First-principles data

MgZrO3 (R-3) | DFT-r2SCAN | density 4.70 g/cm³ | energy above competing phases 73 meV/atom | cohesive energy 6.54 eV/atom